First-principles data

unsupported (112) nanosheet comprising 6 cationic layers of t-HfO2 (P42/nmc), indexed on a 3.6 × 3.6 × 5.2 Å cell, bare, held to its symmetry
functional: r2SCAN+rVV10
remark: not checked against measurements; keeps its phase only while its symmetry is held
average Bader charge on the cations of cation plane 1, counting inwards from the surface (mean of the two sides): 2.59 e
average Bader charge on the cations of cation plane 2, counting inwards from the surface (mean of the two sides): 2.67 e
average Bader charge on the cations of cation plane 3, counting inwards from the surface (mean of the two sides): 2.68 e